1. Ti-Mn-Ru compound TiMnRu2 in P4/mmm: MACE-MPA-0 (machine-learned potential) atomic volume 14.0 Å3/atom
2. HfTi3Mo2Pt2 in I4mm, -1.2% biaxial strain in the (110) plane: PBEsol (remark: without LO-TO splitting) highest phonon wavenumber at q = 0 (without LO–TO splitting) 307 cm^-1
3. In-Sn-Pb compound In8SnPb in C2/m, (010)-plane biaxial strain: -2.4%: r2SCAN unit-cell edge length a 27.52 Å, cell parameter along the b axis 3.622 Å, length of lattice vector c 5.477 Å, ρ_calc 7.718 g/cc, average nearest-neighbour interatomic distance 3.248 Å, distance from tin to the closest atom in its first coordination shell 3.269 Å
4. lithium magnesium mercury arsenide (Li2MgHgAs2) in P-4m2: SOGGA (remark: doubtful: the gap is so narrow that the bands may be crossed or inverted) calculated band-gap energy 0.10 eV